| Crystal | Symmetry | Case | Functional | Remark | Result | experimental value |
|---|---|---|---|---|---|---|
| K2BiSbS2Te2 | Pm | 1 + 1 superlattice | GGA-PBEsol | - | mean distance from Bi to its 6 nearest neighbours 2.982 Å; mean distance from Sb to its 6 nearest neighbours 2.931 Å | - |
| Cu2GeTeSe2 | Cmc21 | - | PET-OMat-S (machine-learned potential) | - | bulk modulus 55 GPa | - |
| PtIrNb2Si2 | Pmc21 | m/n superlattice, m = 1, n = 1 | r²SCAN+rVV10+SOC | - | volume 14.8 Å³/atom | - |
| InSe | Pnnm | - | vdW-DF3-opt1 | doubtful: it relaxed to a cell whose proportions differ from the given one's by over 8% | mean electron mass 0.16 m_e | InSe (phase not stated): electron mass 0.143 m_e |